1. Li4K4SeSTe2 (I4mm): HSEsol+SOC computed E$_{g}$ 3.06 eV
2. ZrAuGa2 (P4/mmm): r²SCAN phonon contribution to the basal-plane electrical resistivity at room temperature 20.81 μΩ cm, phonon contribution to the c-axis resistivity at room temperature 16.45 μΩ cm, electron-phonon coupling strength λ 0.398, 300 K electron mean free path 8.635 nm
3. Al$_{5}$Ru$_{3}$ (P4mm): HSE (remark: doubtful: it includes the strain energy of another functional's geometry) heat of formation -0.36 eV atom⁻¹
4. GaMg$_{3}$N (Pm$\bar{3}$m): HSE average volume per atom 15.6 Å³ per atom
5. cubic Hf3N4 (I-43d): GGA-PBEsol heat of formation -1.71 eV atom⁻¹
6. zinc-blende ZnS (F-43m), +2% uniaxial strain along [001]: PBEsol+U+D3(BJ)-ATM computed E$_{g}$ 2.32 eV; vs expt.: unstrained ZnS (zincblende, F-43m): band gap = 3.68 eV (300 K)
7. InHf$_{2}$N (R3m): HSE computed E$_{g}$ 0.00 eV
8. CaInAsO (P63mc): GGA-PBEsol (remark: without LO-TO splitting) ω$_{max}$(Γ) 544 1/cm
9. Sn$_{2}$TaS$_{2}$Se$_{4}$ (P3m1): HSE density of states within about 0.2 eV of the Fermi energy 0.244 states/eV per atom
10. cobalt sulfarsenide (CoAsS) (P2$_{1}$3), at the lattice parameters of RhAsS: r²SCAN computed minimum vertical band gap 1.321 eV
11. LuFCl$_{2}$ (C2/c), under an applied pressure of 16 GPa: GGA-PBEsol (remark: without LO-TO splitting) ω$_{max}$(Γ) 581 1/cm
12. Al$_{2}$GaAs$_{3}$ (I$\bar{4}$m2), under an applied pressure of 1 GPa: evGW0@r²SCAN computed minimum vertical band gap 2.148 eV
13. GdBr2I (Cmcm): MVS magnetization M 1.75 Bohr magnetons per atom
14. W3Te5Se (Cm): r²SCAN+rVV10 min. optical phonon freq. at Γ (imag. as negative) 34.46 1/cm
15. Li4CuAsBrCl (Imm2): DFT-LDA heat of formation -1.00 eV atom⁻¹
16. BaPdSnSi2 (I4mm): optB88-vdW heat of formation -0.40 eV atom⁻¹
17. Sn2GeSiO8 (Imm2): GGA-PBEsol average volume per atom 10.4 Å³ per atom
18. tristrontium dibismuthide (Sr$_{3}$Bi$_{2}$) (P$\bar{3}$m1): GGA-PBEsol (remark: without LO-TO splitting) ω$_{max}$(Γ) 119 1/cm
19. Al$_{4}$FeNi$_{3}$ (P4/mmm): r²SCAN density of states within about 0.2 eV of the Fermi energy 0.564 states/eV per atom, G$_{VRH}$ 76.73 GPa, VRH-averaged elastic modulus E 201.7 GPa, single-crystal elastic constant C11 245.7 GPa, single-crystal elastic constant C12 132.9 GPa, single-crystal elastic constant C13 167.6 GPa
20. C15 Laves phase Pd$_{2}$Ba: r²SCAN+rVV10 density of states within about 0.2 eV of the Fermi energy 0.232 states/eV per atom
21. HfTi2Sn (Pmmm): HSE average volume per atom 19.2 Å³ per atom
22. FePd2Cu (P4/mmm): MACE-MPA-0 (machine-learned potential) (remark: without LO-TO splitting) ω$_{max}$(Γ) 229 1/cm
23. Mg$_{2}$K$_{2}$PAs (P4mm): SCAN (remark: doubtful: it includes the strain energy of another functional's geometry) heat of formation -0.81 eV atom⁻¹
24. Co$_{2}$Ir$_{3}$ (I4/mmm): GGA-PBEsol average volume per atom 12.6 Å³ per atom